formula & symmetry & system & method & remark & result \\
\hline
MgCdZn6S8 & #111 & - & HSE06 & - & theoretical largest Eg near the Fermi energy 3.177 eV; theoretical gap between the highest occupied and lowest unoccupied levels 3.177 eV \\
La2CuZnSi2 & #187 & - & PBEsol & - & elastic stiffness constant C33 104.4 GPa; elastic stiffness constant C44 49.13 GPa; Poisson's ratio (Hill) 0.269; longitudinal sound speed in the polycrystalline material 4.922 km/s; transverse acoustic velocity vT in polycrystalline form 2.766 km/s; Debye characteristic temperature from elastic data 330.7 K \\
SrAuAg & #62 & Ba on the Sr site, sublattice concentration 1/8 & AM05 & - & electronic DOS in a window of about ±0.4 eV centered on the Fermi energy 0.348 states/eV per atom \\
ordered K0.5Na0.5C & #62 & Sr on the K site, sublattice concentration 1/8 & TM & doubtful: it includes the strain energy of another functional's geometry & substitutional energy 0.57 eV \\
MgCd3Se2Te2 & #35 & Bi on the Te site, sublattice concentration 1/8 & HSE06 & doubtful & theoretical largest Eg near the Fermi energy 0.652 eV \\
Li3TaNb2Co3Al3 & #9 & - & PET-OMat-S (machine-learned potential) & - & volume 13.6 A^3/atom \\
CrIr & #187 & - & TM & - & volume 12.8 A^3/atom \\
Mn3FeB4 & #6 & - & HSE06 & doubtful & volume 9.0 A^3/atom \\
ZrPd6Zn & #123 & neutral Pd vacancy (site 2 of 2), 32-atom host supercell, chemical potentials taken from the elemental phases & optPBE-vdW & doubtful: it includes the strain energy of another functional's geometry & formation enthalpy 1.41 eV \\
MnAl5 & #182 & (10-10) surface, 4.1 Å thick film & PBEsol+SOC & - & electronic DOS in a window of about ±0.2 eV centered on the Fermi energy 0.620 states/eV per atom; maximum spin magnetic moment on a single atom 2.416 μB; largest single-atom μ_orb (magnitude) 0.032 μB \\
Cr5Mn & #12 & (110) surface, 10.6 Å thick film & r2SCAN & - & work function Φ 4.01 eV \\
YPt2Ge & #62 & Si on the Ge site, sublattice concentration 1/8 & HSE06 & - & electronic DOS in a window of about ±0.4 eV centered on the Fermi energy 0.284 states/eV per atom \\
SrMg2Ag2Sn2 & #166 & - & r2SCAN & - & electronic DOS in a window of about ±0.2 eV centered on the Fermi energy 0.220 states/eV per atom \\
MoP2 & Cmc21 & In substituting for Mo, 1 in 12 & SG4 & - & electronic DOS in a window of about ±0.4 eV centered on the Fermi energy 0.262 states/eV per atom \\
Mg2ZnO3 & #131 & In on the Zn site, sublattice concentration 1/4 & r2SCAN & doubtful & net spin magnetisation per cell 0.155 μB; maximum spin magnetic moment on a single atom 0.011 μB \\
MnSnIn4S8 & #160 & neutral S vacancy (next to 3 In and 1 Sn), 28-atom host supercell, chemical potentials taken from the elemental phases & PBEsol & not the ground state & formation enthalpy 1.81 eV \\
Sc3Si5 & P31m & neutral H interstitial, 24-atom cell, Sc-rich & MACE-MPA-0 (machine-learned potential) & - & formation enthalpy 0.24 eV \\
NiCu4 & #87 & - & PBEsol & - & electronic DOS in a window of about ±0.2 eV centered on the Fermi energy 0.427 states/eV per atom \\
FePdNi4 & #12 & (110) surface, 12.8 Å thick film & HSEsol & doubtful: it includes the strain energy of another functional's geometry & E_surf 2.05 J/m2 \\
MgGa5 & #12 & (110) surface, 11.0 Å thick film & LDA & - & work function Φ 4.40 eV \\
YSc2CBi & #10 & Sb on the Bi site, sublattice concentration 1/6 & vdW-DF3-opt1 & doubtful: it includes the strain energy of another functional's geometry & substitutional energy -0.49 eV \\
IrAsTe & #198 & (001) surface, 9.2 Å thick film & r2SCAN & - & electron affinity χ 4.69 eV \\
dibarium silicate & #11 & - & r2SCAN & - & theoretical lowest direct bandgap 5.223 eV \\
Zr5Zn & P4/mmm & In substituting for Zn, 25% In & r2SCAN & - & lattice parameter along the a axis 3.245 Å; c-axis lattice parameter 12.63 Å; average distance from the dopant site to its 12 nearest neighbors 3.091 Å; volume change per atom 1.609 % \\
Cu2CdSnS2Se2 & #42 & Cl on the Se site, sublattice concentration 1/8 & PBEsol+D3(BJ) & doubtful: it includes the strain energy of another functional's geometry & substitutional energy -0.01 eV \\
Mg2Ag3PdZn2 & #69 & - & SG4 & - & ΔHf -0.26 eV/atom \\
Sn3TeSe3 & P21/m & (100) surface, 8.8 Å film & r2SCAN+rVV10 & doubtful: it includes the strain energy of another functional's geometry & E_surf 0.23 J/m2 \\
Sc4GaC2Bi & #187 & (11-20) surface, 5.0 Å thick film & HSE06 & - & work function Φ 3.43 eV \\
Ga3SiSn4Bi4 & Cm & - & PBEsol & - & mean bond length at the Ga site for 12-fold coordination 3.231 Å; mean bond length at the Si site for 12-fold coordination 3.183 Å \\
YMoN3 & #26 & (010) surface, 11.8 Å thick film & r2SCAN & - & theoretical lowest direct bandgap 1.759 eV \\
Nb3SiN & #63 & neutral interstitial B, periodic cell with 30 atoms & r2SCAN & - & electronic DOS in a window of about ±0.4 eV centered on the Fermi energy 0.445 states/eV per atom \\
TaMoO4 & I41md & (100) surface, 10.3 Å film & SCAN & doubtful: it includes the strain energy of another functional's geometry & E_surf 1.42 J/m2 \\